First-principles data

- non-crystalline HfO2, one triplet O2 molecule: r²SCAN+rVV10 (remark: not checked against measurements; a learned potential made the glass; the search can miss sites where the gas takes an electron or reacts; for the intact gas, which may also react with the glass; may be too low, as a cell with no path isn't counted; in some cells the gas only turns or shifts at the saddle, or the gas is partly an ion, which semilocal DFT favours, or some of the gas's spin passes to the glass, or a lower path may be missing, or the top is approximate, as no saddle converged) median activation energy of permeability for 4 model cells (peak of the lowest-barrier path across the glass, gas-phase reference) 3.48 eV, ZPE-corrected permeation barrier (highest point on the lowest-barrier path through the glass, relative to the free gas, median of 4 cells) 3.53 eV, median diffusion barrier over 4 cells (highest point on the lowest-barrier path through the glass, relative to the lowest-energy site) 2.48 eV, ZPE-corrected diffusion barrier (highest point on the lowest-barrier path through the glass, relative to the most stable site, median of 4 cells) 2.48 eV
- non-crystalline GeS2, one Kr atom: PBE0-D3(BJ) on r²SCAN+rVV10 geometries (remark: not checked against measurements; a learned potential made the glass; in some cells what the saddle joins is unconfirmed, or the barrier is only a lower bound for its path) median activation energy of permeability for 5 model cells (peak of the lowest-barrier path across the glass, gas-phase reference) 0.52 eV, median diffusion barrier over 5 cells (highest point on the lowest-barrier path through the glass, relative to the lowest-energy site) 0.87 eV
- amorphous SnO2, one Ar atom, at one cell's bottleneck, in a ring of 5 Sn and 5 O atoms, centred 1.63 Å from the nearest atom of the undisturbed glass, closest contact Ar to O 2.40 Å: r²SCAN on r²SCAN+rVV10 geometries (remark: not checked against measurements; a learned potential made the glass; bonds of the glass change) permeation barrier (highest point on the lowest-barrier path through the glass, relative to the free gas) 4.70 eV, percolation barrier for diffusion through the glass, measured from the deepest site 4.31 eV
- non-crystalline GeO2, one H2O molecule, at one cell's bottleneck, centred 2.43 Å from the nearest atom of the undisturbed glass, closest contact H to O 1.84 Å: r²SCAN on r²SCAN+rVV10 geometries (remark: not checked against measurements; a learned potential made the glass; the gas only turns or shifts at the saddle; a lower path may be missing) permeation barrier (highest point on the lowest-barrier path through the glass, relative to the free gas) 0.21 eV, percolation barrier for diffusion through the glass, measured from the deepest site 0.76 eV
- silicon-rich a-SiN:H ([H] = 13 at.%, cell composition Si52N56H16), one H2 molecule: r²SCAN+rVV10 (remark: not checked against measurements; the glass is a bond-switching model; in some cells what the saddle joins is unconfirmed, or a lower path may be missing, or the top is approximate, as no saddle converged) median activation energy of permeability for 5 model cells (peak of the lowest-barrier path across the glass, gas-phase reference) 1.59 eV, ZPE-corrected permeation barrier (highest point on the lowest-barrier path through the glass, relative to the free gas, median of 5 cells) 1.74 eV, median diffusion barrier over 5 cells (highest point on the lowest-barrier path through the glass, relative to the lowest-energy site) 1.57 eV, ZPE-corrected diffusion barrier (highest point on the lowest-barrier path through the glass, relative to the most stable site, median of 5 cells) 1.64 eV
- amorphous As2Se3, one CH4 molecule: r²SCAN on r²SCAN+rVV10 geometries (remark: not checked against measurements; a learned potential made the glass; in some cells one of the path's saddles is unconfirmed, so the barrier may be too low, or a lower path may be missing) median activation energy of permeability for 5 model cells (peak of the lowest-barrier path across the glass, gas-phase reference) 1.39 eV, median diffusion barrier over 5 cells (highest point on the lowest-barrier path through the glass, relative to the lowest-energy site) 1.16 eV
- SiOₓ glass (x = 1.75, simulated as Si40O70), one triplet O2 molecule, at one cell's bottleneck, in a ring of 7 Si and 6 O atoms, centred 2.16 Å from the nearest atom of the undisturbed glass, closest contact O to O 2.48 Å: PBE0-D3(BJ) on r²SCAN+rVV10 geometries (remark: not checked against measurements; the glass is a bond-switching model; the search can miss sites where the gas takes an electron or reacts) permeation barrier (highest point on the lowest-barrier path through the glass, relative to the free gas) 0.94 eV, percolation barrier for diffusion through the glass, measured from the deepest site 1.19 eV
- non-crystalline InGaZnO4, one Kr atom, at one cell's bottleneck, centred 1.64 Å from the nearest atom of the undisturbed glass, closest contact Kr to Zn 2.60 Å: r²SCAN+rVV10 (remark: not checked against measurements; a learned potential made the glass; bonds of the glass change; the gas only turns or shifts at the saddle; one of the path's saddles is unconfirmed, so the barrier may be too low; a lower path may be missing) permeation barrier (highest point on the lowest-barrier path through the glass, relative to the free gas) 4.93 eV, percolation barrier for diffusion through the glass, measured from the deepest site 3.90 eV, change in the permeation barrier due to zero-point motion 0.02 eV
- amorphous HfAl2O5, one H2 molecule, at one cell's bottleneck, in a ring of 4 Al, 2 Hf and 6 O atoms, centred 1.5 Å from the nearest atom of the undisturbed glass, closest contact H to O 2.08 Å: r²SCAN on r²SCAN+rVV10 geometries (remark: not checked against measurements; a learned potential made the glass; for the intact gas, which may also react with the glass) permeation barrier (highest point on the lowest-barrier path through the glass, relative to the free gas) 1.52 eV, percolation barrier for diffusion through the glass, measured from the deepest site 0.85 eV
- non-crystalline GeSe2, one CH4 molecule, at one cell's bottleneck, centred 1.84 Å from the nearest atom of the undisturbed glass, closest contact H to Se 2.52 Å: rev-vdW-DF2 on r²SCAN+rVV10 geometries (remark: not checked against measurements; a learned potential made the glass; the gas only turns or shifts at the saddle; the barrier is only a lower bound for its path; a lower path may be missing) permeation barrier (highest point on the lowest-barrier path through the glass, relative to the free gas) 0.92 eV
- SiOₓ glass (x = 1.5, simulated as Si44O66), one HF molecule: PBE0-D3(BJ) on r²SCAN+rVV10 geometries (remark: not checked against measurements; the glass is a bond-switching model; in some cells a lower path may be missing) median activation energy of permeability for 5 model cells (peak of the lowest-barrier path across the glass, gas-phase reference) 0.21 eV, median diffusion barrier over 5 cells (highest point on the lowest-barrier path through the glass, relative to the lowest-energy site) 0.68 eV
- amorphous silicon nitride with 20 at.% incorporated H (SiN:H, simulated as Si44N62H26), one N2 molecule, at one cell's bottleneck, in a ring of 10 Si and 10 N atoms, centred 1.68 Å from the nearest atom of the undisturbed glass, closest contact N to H 2.06 Å: r²SCAN on r²SCAN+rVV10 geometries (remark: not checked against measurements; the glass is a bond-switching model; for the intact gas, which may also react with the glass) permeation barrier (highest point on the lowest-barrier path through the glass, relative to the free gas) 1.44 eV, percolation barrier for diffusion through the glass, measured from the deepest site 1.59 eV